DFT results

1. Na2AgNbO4 (space group I-42m): LDA average ε_∞ 3.439, long-wavelength refractive index n_∞ averaged over polarisation directions 1.855, double refraction (n_e − n_o) -0.234